Computed values

KScC2O6 (R-3) by DFT (r2SCAN) → median optical excitation energy 10.69 eV
silver tetracyanoborate (P4̄3m), (001) plane strained biaxially by +0.8% by r2SCAN+rVV10 → median optical excitation energy 8.267 eV
CdMg3Te4 (Pmm2) by HSE06+BSE → median optical excitation energy 4.404 eV
BaPb₂Te₃ (P3̄m1) by G0W0+BSE → median optical excitation energy 3.185 eV
AgP₃O₈ (C2/m) by SCAN+rVV10 → median optical excitation energy 12.55 eV
Cd₂BiSbO₆ (R3̄) by HLE17 → median optical excitation energy 6.786 eV
K₂SrPbGe₂O₇ (P3) by HSE06+BSE → median optical excitation energy 7.928 eV
Cs6BiSbTe6 (R3m) by DFT (PBEsol) → median optical excitation energy 4.038 eV
B3 magnesium selenide by DFT (r2SCAN) → median optical excitation energy 6.854 eV
Ge₂Bi₂S₅ (P3̄m1), (0001) plane strained biaxially by +2.4% by rev-vdW-DF2 → median optical excitation energy 2.617 eV, energy relative to the unstrained structure 8.109 meV per atom, ⟨σ_∥⟩ (tension positive) 2.339 GPa
LaY5Sc2O12 (P1), at 9 GPa by DFT (r2SCAN) → median optical excitation energy 9.515 eV
SiNH₆F (R3m), at a pressure of 2 GPa by HSE06+BSE → median optical excitation energy 8.720 eV
AgNCO (Pm) by rev-vdW-DF2 → median optical excitation energy 5.177 eV
ScHSSe (Cmc2₁), +3% equibiaxial strain in (010), other strain components zero by r2SCAN+D3(BJ) → median optical excitation energy 5.166 eV, energy relative to the unstrained structure 13.26 meV per atom, ⟨σ_∥⟩ (tension positive) 3.184 GPa
monoclinic strontium aluminate by TM → median optical excitation energy 10.61 eV
Ca₂ZrPbO₆ (P2₁/c), in the Sr₂ZrPbO₆ lattice by hybrid DFT (HSE06) → median optical excitation energy 8.261 eV
CdGaSiN₃ (Cc) by DFT (r2SCAN) → median optical excitation energy 8.191 eV
InNbP2O8 (C2/m) by DFT (PBEsol) → median optical excitation energy 6.024 eV
K2CuAuI6 (I4/mmm) by DFT (PBEsol) → median optical excitation energy 1.107 eV, harmonic mean of the directional hole effective masses 0.215 m_0
Sr3MoO6 (C2/m), at 20 GPa by DFT (r2SCAN) → median optical excitation energy 8.466 eV
HfZrTi₂O₈ (P4̄2m) by mBJ → median optical excitation energy 7.129 eV
Ag₂HgGeS₂Te₂ (Aem2) by mBJ → median optical excitation energy 4.255 eV
lead sulphide (Cmcm), at a pressure of 2 GPa by RS-DDH → median optical excitation energy 3.622 eV
CsICl6 (R-3), -4.5% biaxial strain in the (0001) plane by DFT (PBEsol) → median optical excitation energy 4.340 eV, ⟨σ_∥⟩ (tension positive) -1.462 GPa